Computed values

rSCAN gives an atomically thin sheet of ordered Sn₀.₂₅Ge₀.₇₅S₁.₂₅Se₀.₇₅ (remark: doubtful: it includes the strain energy of another functional's geometry) an alloy formation energy referenced to the corresponding Sn₄S₅Se₃ and Ge₄S₅Se₃ sheets of 15.21 meV/atom.
PBEsol predicts that iron orthogermanate (Fd3̄m, #227) has a heat of formation of -1.3 eV/atom.
LDA gives a neutral Vac_B center (site 2 of 2) in VMoB₄ (Pmmm, #47) (relative to the pure elements, supercell of 24 atoms) (remark: doubtful: it includes the strain energy of another functional's geometry) a ΔE_f of -0.2 eV.
vdW-DF2 predicts that the gallium nitride (101̄0) surface (8.3 Å thin film) (remark: doubtful: it includes the strain energy of another functional's geometry) has a specific surface energy of 1.7 J/m2.
r²SCAN gives the Al₆As₅P (010) surface (Cm, #8) (18.1 Å thin film) an electron affinity of 4.3 eV.
LDA predicts that an atomically thin sheet of ZrSeTe (P3m1, #156) (5L) has a mean density of states in a window of roughly ±0.2 eV centred on E_F of 0.262 states/eV per atom.
PBE+D3 predicts that a sheet of InGaSe2 (Cm) (1 layer) has a computed band gap of 1.8 eV.
PBE predicts that the rutile tungsten dioxide (001) surface (P4₂/mnm, #136) (4.1 Å thin film) has a mean density of states in a window of roughly ±0.2 eV centred on E_F of 0.295 states/eV per atom.
LDA gives a sheet of Fe4SeTe3 (Amm2) (1 layer) a maximum spin magnetic moment on a single atom of 1.822 μB.
PBE gives the Ru₂Pt (010) surface (Immm, #71) (9.6 Å thin film) an average nearest-neighbor distance ⟨d_NN⟩ of 2.633 Å, a slab thickness between the outermost nuclei of 7.624 Å and a shortest interatomic contact of 2.592 Å.
PBE+D3(BJ) predicts that Ta₂PdS₆ (C2/m, #12) has a mean density of states in a window of roughly ±0.2 eV centred on E_F of 0.143 states/eV per atom.
LDA gives the rock-salt indium arsenide (001) surface (8.6 Å thin film) a workfunction of 5.0 eV. Measurements on InAs (zincblende, F-43m) find a work function of 4.55 eV.